GaN, hydrogen interstitial complexed with a calcium atom occupying a gallium lattice site, charge +1, spin 1/2, about C1 symmetry, nucleus: Ga with 4 N at 1.91 to 1.98 Å, 1.98 Å from the atom with the most spin by HSE06 (remark: the isotropic part lacks core polarization) → gallium-69 hyperfine parameter along the principal axis of weakest coupling -81.8 MHz, ⁶⁹Ga principal hyperfine coupling constant (second largest in magnitude) -86.1 MHz, ⁶⁹Ga A-tensor eigenvalue of largest magnitude -89.6 MHz
GaP, silicon atom occupying a gallium lattice site complexed with an oxygen atom occupying a phosphorus lattice site, charge +1, spin 1/2, about Cs symmetry, nucleus: Ga with 4 P at 2.36 to 2.39 Å, 3.82 Å from the atom with the most spin, mean of 2 alike by HSE06 (remark: this charge is never the stable one; the isotropic part lacks core polarization) → gallium-69 hyperfine parameter along the principal axis of weakest coupling 51.1 MHz, ⁶⁹Ga principal hyperfine coupling constant (second largest in magnitude) 51.9 MHz, ⁶⁹Ga A-tensor eigenvalue of largest magnitude 57.7 MHz